At the MACE-MPA-0 (machine-learned potential) level, Fe2Co6NiSi3 [I4/mmm] shows a minimum optical phonon frequency ω$_{min}$ at the Γ point (imaginary modes negative) of 98.63 cm-1.